Computed values

compound  space group  case  functional  result
Sn3Au2Pd  R-3c  -  hybrid DFT (HSE06)  density of states within about 0.4 eV of the Fermi level 0.305 states/eV per atom
GaSrN(100) surface  P4/nmm  9.4 Å thick  DFT (r2SCAN)  density of states within about 0.2 eV of the Fermi level 0.246 states/eV per atom